Simulation summary

Ca-Si codoped zincblende AlN with 12.5% and 12.5% of the cations replaced, respectively, fully relaxed, single Al36Ca6Si6N48 SQS by GGA-PBEsol (remark: not checked against measurements) => lattice constant a 4.449 angstrom
polar orthorhombic (Pca21) ZrO2 with Gd on 6.25% of the cation sites and compensating vacancies on 1.56% of the O sites, (001) film at +2% biaxial strain, one quasi-random Zr30Gd2O63 cell by r²SCAN (remark: not checked against measurements) => lattice constant a 5.398 angstrom, lattice parameter b 5.201 angstrom, lattice parameter c 5.080 angstrom
wurtzite AlN with 16.7% Ca and 16.7% Zr on the cation sublattice, (0001) growth plane, -3% biaxial strain, disorder represented by a single quasi-random Al32Ca8Zr8N48 supercell by r2SCAN+rVV10 (remark: not checked against measurements) => lattice constant a 3.206 angstrom, lattice parameter c 5.302 angstrom
layered hexagonal (held flat) AlN with La on 16.7% of the cation sites, clamped to the wurtzite phase's (0001) plane at +1% biaxial strain, one quasi-random Al40La8N48 cell by GGA-PBEsol (remark: not checked against measurements) => lattice constant a 3.283 angstrom, lattice parameter c 4.932 angstrom
Pca2_1 Hf0.5Zr0.5O2:(La,Ce) with 12.5% La and 6.25% Ce on the cation sublattice and 3.12% charge-compensating V_O on the O sublattice, fully relaxed, single Hf13Zr13La4Ce2O62 SQS by r2SCAN+rVV10 (remark: not checked against measurements; the polar phase is strongly distorted) => lattice constant a 5.277 angstrom, lattice parameter b 5.169 angstrom, lattice parameter c 5.173 angstrom
polar orthorhombic ZrO2 with Ce substituting for 6.25% of the cations, (111) growth plane, +2% biaxial strain, disorder represented by a single quasi-random Zr30Ce2O64 supercell by r²SCAN (remark: not checked against measurements) => lattice constant a 5.353 angstrom, lattice parameter b 5.143 angstrom, lattice parameter c 5.158 angstrom
Pca2₁ Hf0.5Zr0.5O2 with 6.25% Al on cation sites, compensated by vacancies on 1.56% of O sites, (111) growth plane, 0% biaxial strain, disorder represented by a single quasi-random Hf15Zr15Al2O63 supercell by LDA (remark: not checked against measurements) => lattice constant a 5.178 angstrom, lattice parameter b 4.983 angstrom, lattice parameter c 4.993 angstrom
Al0.67Sc0.33N with 16.7% cation-site Ga doping in the layered-hexagonal (h-BN-type) phase, layers held planar, lattice-matched in plane to wurtzite (0001), biaxially strained by +3%, one SQS supercell (Al24Sc16Ga8N48) by r2SCAN+rVV10 (remark: not checked against measurements) => lattice constant a 3.368 angstrom, lattice parameter c 4.428 angstrom
ZnO in the B4 (wurtzite) structure, (0001) film, equibiaxial strain -3% (tensile positive) by r2SCAN+rVV10 (remark: not checked against measurements) => lattice constant a 3.129 angstrom, lattice parameter c 5.355 angstrom
polar Pca2₁ phase of ZrO2 with 3.12 cat.% Gd and 3.12 cat.% Nb, fully relaxed, single Zr30GdNbO64 SQS by r2SCAN+rVV10 (remark: not checked against measurements) => lattice constant a 5.278 angstrom, lattice parameter b 5.067 angstrom, lattice parameter c 5.090 angstrom
Zn-Ti codoped zincblende GaN with 8.33% and 8.33% of the cations replaced, respectively, fully relaxed, single Ga40Zn4Ti4N48 SQS by GGA-PBEsol (remark: not checked against measurements) => lattice constant a 4.511 angstrom
C14 Laves phase Cu3Mg2Si by GGA-PBEsol => a 4.9644 angstrom, c 7.796 angstrom [observed: a = 5.014, c = 7.889 Å (MgZn2 type (C14), low-temperature form)]